According to DFT (r2SCAN), Fr2Li2Hg2TeSe3 (space group C2) has a ρ_calc of 6.540 g/cm³, an average nearest-neighbor distance of 2.934 Å, a lattice parameter along the a axis of 6.370 Å, a b of 15.33 Å, a cell parameter along the c axis of 6.374 Å and a conventional unit-cell parameter β of 90.26 °.

At the HISS level, Li3CeBi2 (space group P-3m1) shows a calculated bandgap of 0.39 eV.

At the MS-B86bl level, NaLiSeO4 (space group I-4) shows a heat of formation of -1.34 eV per atom.

At the rVV10 level, BiSb3S4Br4 (space group P1) shows a volume per atom of 28.0 A^3/atom.

According to PET-MAD-S 1.6 (machine-learned potential), TaMo2Pt (space group Ama2) has a B0 of 207 GPa.

At the PET-OMAD-S (machine-learned potential) level, MgHf3N4 (space group Pm-3m) (strained +2.4% in shear between [001] and [110]) shows a frequency of the lowest Γ-point optical mode (negative values denote imaginary frequencies) of 143.5 cm⁻¹.

At the DFT (PBEsol) level, MgNb2Ni3 (space group P4/mmm) (-0.8% biaxial strain in the (001) plane) shows a frequency of the lowest Γ-point optical mode (negative values denote imaginary frequencies) of 97.16 cm⁻¹.

According to hybrid DFT (HSE06), WMoPt4 (space group P4/mmm) has an electronic DOS in a window of about ±0.4 eV centered on the Fermi energy of 0.533 states/eV per atom.

At the DSH level, GeBi2Se4 (space group R-3m) (at 1.5 GPa) shows a calculated bandgap of 0.65 eV.

At the DFT (r2SCAN) level, OsNO2F6 (space group Cmmm) (pressurized to 6 GPa) (remark: doubtful: differences from other cells or methods may come from unequal k-meshes, smearings or other settings) shows a largest atomic spin magnetic moment of 1.425 Bohr magnetons.

According to DFT (r2SCAN), Ca2Cd3Se4Te (space group Cm) (+1.5% uniaxial strain parallel to [100]) has a calculated bandgap of 1.01 eV.

According to MACE-MPA-0 (machine-learned potential), Zn2InGa3O8 (space group R-3m) has a frequency of the lowest Γ-point optical mode (negative values denote imaginary frequencies) of 98.60 cm⁻¹.

At the DFT (r2SCAN) level, TaNb3As2P2 (space group Cm) (remark: without LO-TO splitting) shows a highest optical phonon frequency at Γ of 384 cm⁻¹.

According to PET-MAD-S 1.6+D3(BJ) (machine-learned potential), InSe (space group C2/m) (ε_biax = -0.75% in the (100) plane) (remark: doubtful: it relaxed to a cell whose proportions differ from the given one's by over 8%) has a volume per atom of 26.6 A^3/atom.

At the DFT (r2SCAN) level, BeCdGeS3O (space group P1) (+2% biaxial strain parallel to (010), zero out-of-plane strain) shows a frequency of the lowest Γ-point optical mode (negative values denote imaginary frequencies) of 80.37 cm⁻¹, a mean clamped-ion dielectric constant of 5.130 and a direction-averaged n(0) of 2.265.

At the DFT (PBEsol) level, Ag2SnCl6 (space group R-3) shows a G_VRH of 4.03 GPa, a Young's modulus (Voigt–Reuss–Hill average) of 10.45 GPa, an elastic tensor component C11 of 39.93 GPa, an elastic tensor component C12 of 21.93 GPa and an elastic tensor component C13 of 0.36 GPa.

At the BLYP level, Pb3Si (space group Pmma) shows an electronic DOS in a window of about ±0.2 eV centered on the Fermi energy of 0.349 states/eV per atom, a G_VRH of 10.98 GPa, a Young's modulus (Voigt–Reuss–Hill average) of 28.72 GPa, a Poisson's ratio (Voigt–Reuss–Hill average) of 0.308, a polycrystalline longitudinal elastic wave velocity vl of 2.443 km/s and a transverse elastic wave velocity in the polycrystal of 1.286 km/s.

At the DFT (PBEsol) level, Ag2Zn2AlGaSe6 (space group P1) shows a θD from the mean sound velocity of 233.6 K.

According to DFT (PBEsol), SnGe12Si3 (space group P3m1) (-3% biaxial strain in the (0001) plane) (remark: without LO-TO splitting) has a highest optical phonon frequency at Γ of 405 cm⁻¹.

At the DFT (PBEsol) level, PbAg2Se2 (space group P-3m1) shows an elastic tensor component C44 of 21.25 GPa, a Poisson's ratio (Voigt–Reuss–Hill average) of 0.366, a polycrystalline longitudinal elastic wave velocity vl of 3.255 km/s, a transverse elastic wave velocity in the polycrystal of 1.495 km/s and a θD from the mean sound velocity of 174.8 K.

According to r2SCAN+D3(BJ), TaB2F8 (space group C2/m) has a mean Ta-site bond distance (CN = 6) of 2.202 Å.

According to r2SCAN+D3(BJ)-ATM, K2WO2F4 (space group C2/m) has a frequency of the highest optical mode at Γ in the computed cell of 876.5 cm⁻¹.

At the PET-OMat-S (machine-learned potential) level, LaCo2NiCu2 (space group Cccm) shows a heat of formation of -0.10 eV per atom.

At the HISS level, MoCdInF6 (space group P312) shows a harmonic mean of the directional hole effective masses of 2.275 mₑ and a largest atomic spin magnetic moment of 2.035 Bohr magnetons.